[DFT (r2SCAN)] COs2U2 (space group #47): D_calc = 17.10 g/cm3, formation energy with respect to competing phases = 84 meV/atom, cohesive energy = 7.10 eV atom⁻¹, electronic density of states at the Fermi level N(E_F) = 0.71 per eV per atom